DFT results

Formula	Space group	Theory	5d orbital population per Pt atom (occupied states)	Barycentre of the filled part of the Pt 5d band referenced to the Fermi energy [eV]	3p orbital population per P atom (occupied states)	Barycentre of the filled part of the P 3p band referenced to the Fermi energy [eV]
MgPt₄P₆	C2/c	r2SCAN	8.8	-3.95	3.6	-4.13